Simulation summary

crystal & symmetry & case & functional & result \\
\hline
hexagonal VNiSi & P$\bar{6}$2m & double counting: fixed, bands: pbesol, kelvin: 600 & PBEsol+DMFT at 600 K with a fixed double counting, paramagnetic & paramagnetic DMFT band gap 0.0 eV; DMFT quasiparticle mass enhancement m*/m$_b$ 1.86; coefficient of the T-linear electronic heat capacity per formula unit in DMFT 16.8 mJ/(mol K²); largest long-lived local moment along one axis in paramagnetic DMFT 0.82 μB; largest DMFT instantaneous on-site magnetic moment (z component) 2.05 μB \\
monoclinic Cs$_3$Bi$_2$Cu$_3$S$_6$ & P2/c & - & r2SCAN & volumetric mass density 4.91 g/cc; energy above the lowest-energy combination of other phases 72 meV per atom; atomization energy per atom 3.28 eV per atom \\
K3SbTe3Se & R3m & - & r2SCAN+rVV10 & volumetric mass density 4.01 g/cc; energy above the lowest-energy combination of other phases 25 meV per atom; atomization energy per atom 2.83 eV per atom \\
NiB2O4 & C2/c & double counting: following, bands: pbesol, kelvin: 600 & PBEsol+DMFT at 600 K & spectral weight on magnetic ions normalised to the total at the poorer edge of the DMFT energy gap, assigned 0 if there is no gap or a broad band sets it 65 % \\
tetragonal Mn$_2$RuP & P4/mmm & - & r2SCAN & volumetric mass density 7.79 g/cc; energy above the lowest-energy combination of other phases 253 meV per atom; atomization energy per atom 4.30 eV per atom; density of states at the Fermi level 0.56 per eV per atom \\
triclinic CrIr$_2$MoO$_{10}$ & P1 & - & r2SCAN & volumetric mass density 7.73 g/cc; energy above the lowest-energy combination of other phases 100 meV per atom; atomization energy per atom 5.08 eV per atom; density of states at the Fermi level 0.31 per eV per atom \\
trigonal HgNi$_3$O$_4$ & P$\bar{3}$m1 & start: r²SCAN & spin-polarised G₀W₀@r2SCAN (with r2SCAN+U's spin-orbit coupling added) & energy separation between spin-up and spin-down conduction band minima from single-shot GW on r2SCAN with SOC 0.00 eV \\
triclinic CuMnOSe & P$\bar{1}$ & - & r2SCAN+rVV10 & ΔH$_f$ -1.06 eV per atom \\